Simulation summary

We ran MACE-MPA-0 (machine-learned potential) on a nanosheet of TaMoSeTe3 (+2% uniaxial strain in its plane, at right angles to a shortest lattice vector) and found that its elastic strain energy is 2.544 meV/atom and its σ2D (uniaxial, tensile positive) is 1.085 N/m.
When tetragonal SnSi4C5 [I-4m2, tetragonal] (-1.5% biaxial strain in the (001) plane) is calculated with GFN1-xTB (tight binding), the elastic strain energy is 5.807 meV/atom and the average of the two in-plane principal stresses (tension taken as positive) is -5.403 GPa.
We ran DFT-PBEsol on trigonal Hg4Zn4S3Te5 [P3m1, trigonal] (+1.2% uniaxial strain along [1-100]) and found that its elastic strain energy is 0.427 meV/atom and its σ (uniaxial, tension positive) is 0.475 GPa.
When KTaO3 [Pm-3m] (-3.6% biaxial strain in the (001) plane) is calculated with PET-OMat-S (machine-learned potential), the elastic strain energy is 54.75 meV/atom and the average of the two in-plane principal stresses (tension taken as positive) is -20.37 GPa.
We ran SevenNet-0 (machine-learned potential) on monoclinic Fe2Co3Ni [Cm, monoclinic] (+2.25% biaxial strain in the (100) plane, other dimensions held) and found that its elastic strain energy is 8.621 meV/atom and its average of the two in-plane principal stresses (tension taken as positive) is 5.674 GPa.
When monoclinic GaAl3N4 [Pm, monoclinic] (+1.2% shear strain between [100] and [010]) is calculated with PET-MAD-S 1.6+D3(BJ) (machine-learned potential), the elastic strain energy is 0.532 meV/atom and the shear stress is 1.334 GPa.
We ran PET-OMat-S (machine-learned potential) on cubic BaSnO3 [Pm-3m] (+1.5% uniaxial strain along [110]) and found that its elastic strain energy is 2.151 meV/atom and its σ (uniaxial, tension positive) is 3.127 GPa.
When orthorhombic RuNi3Si8 [Cmmm, orthorhombic] (+0.5% biaxial strain in the (001) plane) is calculated with MACE-MPA-0 (machine-learned potential), the elastic strain energy is 0.352 meV/atom and the average of the two in-plane principal stresses (tension taken as positive) is 0.809 GPa.
We ran DFT-PBE on orthorhombic barium monogermanide [Cmcm, orthorhombic] (-1% uniaxial strain along [001]) (remark: doubtful: it includes the strain energy of another functional's geometry) and found that its elastic strain energy is 3.183 meV/atom.
We ran PET-OMat-S (machine-learned potential) on MoCrSb4 [P2] (-3% biaxial strain in the (010) plane, other dimensions held) and found that its elastic strain energy is 28.22 meV/atom and its average of the two in-plane principal stresses (tension taken as positive) is -7.077 GPa.
When a sheet of SnSSe (-0.75% uniaxial strain in its plane, at right angles to a shortest lattice vector) is calculated with vdW-DF2, the elastic strain energy is 0.396 meV/atom and the σ2D (uniaxial, tensile positive) is -0.372 N/m.
When rhombohedral Ga7Te10 [R32, rhombohedral] (+2.4% uniaxial strain along [1-100]) is calculated with DFT-r2SCAN, the elastic strain energy is 1.726 meV/atom and the σ (uniaxial, tension positive) is 0.861 GPa.
When orthorhombic LuCu6Al6 [Immm, orthorhombic] (+1.6% biaxial strain in the (001) plane) is calculated with PET-OMat-S (machine-learned potential), the elastic strain energy is 5.047 meV/atom and the average of the two in-plane principal stresses (tension taken as positive) is 3.405 GPa.
When GeSi3O8 [Immm] (-1.5% biaxial strain in the (010) plane) is calculated with PET-OMat-S (machine-learned potential), the elastic strain energy is 8.546 meV/atom and the average of the two in-plane principal stresses (tension taken as positive) is -11.19 GPa.
When monoclinic Mo7CrN8 [Cm, monoclinic] (-1% biaxial strain in the (001) plane) is calculated with PET-OMat-S (machine-learned potential), the elastic strain energy is 2.818 meV/atom and the average of the two in-plane principal stresses (tension taken as positive) is -4.620 GPa.
We ran PBE+D3(BJ) on trigonal elemental selenium (+2% biaxial strain in the (11-20) plane, other dimensions held) and found that its elastic strain energy is 5.161 meV/atom and its average of the two in-plane principal stresses (tension taken as positive) is 1.699 GPa.
When monoclinic PtPdNi2Ge4 [Pm, monoclinic] (+1% biaxial strain in the (001) plane) is calculated with SevenNet-l3i5 (machine-learned potential), the elastic strain energy is 1.158 meV/atom and the average of the two in-plane principal stresses (tension taken as positive) is 1.212 GPa.
When trigonal In2Ga2Se3Te [P3m1, trigonal] (-1.6% biaxial strain in the (0001) plane) is calculated with PBE+D3(BJ), the elastic strain energy is 4.209 meV/atom and the average of the two in-plane principal stresses (tension taken as positive) is -1.444 GPa.
When orthorhombic CaMgF4 [Cmmm, orthorhombic] (+2.4% uniaxial strain along [100]) is calculated with DFT-PBEsol, the elastic strain energy is 3.002 meV/atom and the σ (uniaxial, tension positive) is 3.105 GPa.
When TaWN2 [P3m1] (+3% biaxial strain in the (0001) plane) is calculated with SevenNet-0 (machine-learned potential), the elastic strain energy is 27.99 meV/atom and the average of the two in-plane principal stresses (tension taken as positive) is 11.03 GPa.
We ran PBE+D3(BJ) on rhombohedral GaAlAsSb [R3m, rhombohedral] (-2% biaxial strain in the (0001) plane) and found that its elastic strain energy is 8.635 meV/atom and its average of the two in-plane principal stresses (tension taken as positive) is -2.730 GPa.
When rhombohedral Cd4SeTe3 [R3m, rhombohedral] (+2% biaxial strain in the (10-10) plane) is calculated with PET-OMat-S (machine-learned potential), the elastic strain energy is 4.913 meV/atom and the average of the two in-plane principal stresses (tension taken as positive) is 1.131 GPa.
We ran DFT-PBEsol on rhombohedral Ge7Si3 [R3m, rhombohedral] (-2% uniaxial strain along [11-20]) and found that its elastic strain energy is 3.862 meV/atom and its σ (uniaxial, tension positive) is -2.829 GPa.
We ran DFT-PBE on orthorhombic KO3Cl [Pnma, orthorhombic] (+2.25% shear strain between [001] and [100]) and found that its elastic strain energy is 0.182 meV/atom and its shear stress is 0.142 GPa.